DFT results

Q: What does AM05 give for cubic Cr4Nb5Ta7 (P-43m) (remark: doubtful: it includes the strain energy of another functional's geometry)?
A: The energy of mixing from Nb3Cr and Ta3Cr in the Fm-3m structure is -19.41 meV/atom.